Hf₃TiSSe₇, freestanding sheet, +4% in-plane biaxial strain by LAK => calculated band gap 0.83 eV
Cd₂Zn₂STe₃ in Cm by PET-OMAD-S (machine-learned potential) => heat of formation -0.43 eV atom⁻¹
BaIn2Si2O8 in P-3 by SevenNet-l3i5 (machine-learned potential) => volume per atom 17.5 A^3/atom
ZrZn₃ in Pm3̄m by AM05 => second-order elastic constant C44 96.39 GPa, Poisson's ratio (Voigt–Reuss–Hill average) 0.272, isotropic aggregate VP 5.260 km/s, polycrystalline transverse sound velocity 2.946 km/s, Debye temperature from elastic constants 390.6 K
MgCdZn2Te4 in Pm by GGA-PBEsol => conduction-band effective mass 0.11 mₑ
BaPbPI in Pmm2 by GGA-PBE => volume per atom 48.9 A^3/atom
WMoPt₂ in Pm by revTPSS (remark: doubtful: it includes the strain energy of another functional's geometry) => heat of formation -0.18 eV atom⁻¹
CrZrN₂ in P4/mmm by GGA-PBEsol => electronic DOS in a window of about ±0.2 eV centered on the Fermi energy 0.354 states/eV per atom, Fermi velocity averaged over the Fermi surface 5.783 10⁵ m/s, DOS spin polarization near EF 16.93 %, largest single-site spin moment (m_max) 2.674 μB